Simulation summary

## Ni4PtFe2 (Cm, no. 8), (010)-oriented surface, slab thickness = 6.4 Å
r2SCAN results
surface energy: 2.3 J/m^2

## Ca4N2ClI (R-3m), (11-20) surface, 5.5 Å film
PBEsol results
surface energy: 0.9 J/m^2

## BaIrSnGe (P4/nmm), (100) surface, 8.4 Å film
HSE06 results
remark: doubtful: it includes the strain energy of another functional's geometry
surface energy: 0.6 J/m^2

## RhV4 (C2/m, no. 12), (001)-oriented surface, slab thickness = 10.5 Å
rev-vdW-DF2 results
remark: doubtful: it includes the strain energy of another functional's geometry
surface energy: 3.1 J/m^2

## Sc5Co4Cu (P4/mmm), (110) surface, 8.7 Å film
r2SCAN+rVV10 results
surface energy: 2.0 J/m^2

## RhCa3 (Pnma, no. 62), (100)-oriented surface, slab thickness = 7.6 Å
PBEsol results
surface energy: 0.6 J/m^2

## Ni2Pt3Co (C2/m, no. 12), (100)-oriented surface, slab thickness = 12.9 Å
r2SCAN+rVV10 results
surface energy: 2.0 J/m^2

## Nb4Ta (I4/m, no. 87), (001)-oriented surface, slab thickness = 4.9 Å
PBEsol results
surface energy: 2.5 J/m^2

## SnWS3Se (Imm2, no. 44), (110)-oriented surface, slab thickness = 10.2 Å
LDA results
remark: doubtful: it includes the strain energy of another functional's geometry
surface energy: 0.4 J/m^2

## CrSrF6 (R-3m, no. 166), (11-20)-oriented surface, slab thickness = 10.7 Å
MS0 results
remark: doubtful: it includes the strain energy of another functional's geometry
surface energy: 0.0 J/m^2

## uranium oxysulphide (P4/nmm, no. 129), (100)-oriented surface, slab thickness = 3.7 Å
MACE-MPA-0 (machine-learned potential) results
surface energy: 0.5 J/m^2

## FeTa5 (P4/mmm, no. 123), (110)-oriented surface, slab thickness = 9.0 Å
HSE06 results
remark: doubtful: it includes the strain energy of another functional's geometry
surface energy: 2.7 J/m^2